{"formula": "nitrogen substituting for oxygen near the interface of amorphous Al2O3 on amorphous InGaZn4O7", "case": "mixed Al/Ga/Zn coordination (1/1/2), 0.3 Å inside a-Al2O3 from interface 1", "xc": "HSE06 hybrid DFT", "remark": "one site in one model; a metastable level; includes a wider rearrangement of the stack; this method missed its lab check; includes rebonding", "charge transition level above the a-InGaZn4O7 VBM for 0 → -1, at the fixed geometry of the initial charge state [eV]": 2.71, "reorganization energy in the final charge state, q = 0 → -1 [eV]": 1.49, "charge transition level above the a-InGaZn4O7 VBM for -1 → 0, at the fixed geometry of the initial charge state [eV]": 0.16, "reorganization energy in the final charge state, q = -1 → 0 [eV]": 1.06, "ΔQ (0/-1) [amu^½ Å]": 13.3}
{"formula": "nitrogen substituting for oxygen near the interface of amorphous HfO2 on amorphous InGaZn4O7", "case": "z = 0.7 Å into a-HfO2 (z = 0 at interface 2), bonding neighbors: 3 Hf", "xc": "HSE06 hybrid DFT", "remark": "one site in one model; one charge is only metastable; the defect moves or rebonds away from this site; includes a wider rearrangement of the stack; not converged with the cell's size; its depth differs with its charge; this method missed its lab check; includes rebonding", "charge transition level above the a-InGaZn4O7 VBM for +3 → +4, at the fixed geometry of the initial charge state [eV]": 0.24, "ΔQ (+4/+3) [amu^½ Å]": 20.8}